Simulation summary

compound, space group, system, theory, total spin moment ms of the cell [μB], largest on-site spin moment [μB]
MgAl2O4, R3m, "N substituting for O (site 2 of 4), 1 in 16", LAK, 1, 0.535